orthorhombic BaSrZn3O5 [Amm2]
functional: SevenNet-0 (machine-learned potential)
remark: without LO-TO splitting
highest-frequency Γ mode without LO–TO splitting: 552 cm-1

triclinic HgGaAlS3Se [P1]
functional: SevenNet-l3i5 (machine-learned potential)
remark: without LO-TO splitting
highest-frequency Γ mode without LO–TO splitting: 422 cm-1

Nb2WO8 [Cm]
functional: PBEsol
remark: without LO-TO splitting
highest-frequency Γ mode without LO–TO splitting: 968 cm-1

rhombohedral Ta2InC [R3m]
functional: r2SCAN
remark: without LO-TO splitting
highest-frequency Γ mode without LO–TO splitting: 652 cm-1

Bi3SbS3Te3 [Pm]
functional: rVV10
remark: without LO-TO splitting
highest-frequency Γ mode without LO–TO splitting: 216 cm-1

orthorhombic TiZn5 [Cmmm]
functional: HSE06
remark: without LO-TO splitting
highest-frequency Γ mode without LO–TO splitting: 266 cm-1

Sc2Ru2Al [Immm], +1.6% biaxial strain in the (001) plane
functional: r2SCAN
remark: without LO-TO splitting
highest-frequency Γ mode without LO–TO splitting: 343 cm-1

trigonal YAgSe2 [P3m1]
functional: r2SCAN
remark: without LO-TO splitting
highest-frequency Γ mode without LO–TO splitting: 210 cm-1

monoclinic CsHF [C2/m], uniaxial strain ε = -1.5% along [100]
functional: PBEsol
remark: without LO-TO splitting
highest-frequency Γ mode without LO–TO splitting: 4007 cm-1

cubic HfPd2Sn [Fm-3m], cell parameters taken from LiPd2Sn
functional: PBEsol
remark: without LO-TO splitting
highest-frequency Γ mode without LO–TO splitting: 193 cm-1

Pb2ZrTiO6 [Cm]
functional: HISS
remark: without LO-TO splitting
highest-frequency Γ mode without LO–TO splitting: 748 cm-1

YGaAl2N4 [Pmm2]
functional: r²SCAN+D3(BJ)-ATM
remark: without LO-TO splitting
highest-frequency Γ mode without LO–TO splitting: 728 cm-1